Calculated properties

With WC, we obtain for a (010)-oriented CoNiB2 surface in Amm2 (8.8 Å film) a density of states N(E) averaged over approximately EF ± 0.2 eV of 0.525 states/eV per atom.
Calculations on a (11-20)-oriented ordered Sc0.5Al0.5N surface in R-3m (6.1 Å film) with DFT-PBEsol yield a surface formation energy of 2.66 J/m^2.
With r²SCAN+D3(BJ), we obtain for an Al atom occupying a Mo lattice site in MoRe3S4Te4 in R3m (1 in 4) a density of states N(E) averaged over approximately EF ± 0.4 eV of 0.320 states/eV per atom.
Calculations on a neutral Rh-site vacancy in LiRh in P-6m2 (36-atom cell) with DFT-PBEsol (remark: doubtful) yield a density of states N(E) averaged over approximately EF ± 0.4 eV of 0.680 states/eV per atom.
Calculations on ordered Sn0.75Si0.25C in P-43m with DFT (LDA) yield a bulk modulus of 164 GPa.
Calculations on Y2ScInN4 in Cm with MACE-MPA-0 (machine-learned potential) yield a lowest ω_opt(Γ) (< 0 if imaginary) of 108.8 1/cm.
Calculations on the (11-20) surface of ZrNbN2 in P-6m2 (6.1 Å film) with DFT-PBE yield a surface formation energy of 2.26 J/m^2.
With RPBE, we obtain for a (100)-oriented CuMgS2 surface in C2/m (10.0 Å film) a density of states N(E) averaged over approximately EF ± 0.2 eV of 0.483 states/eV per atom.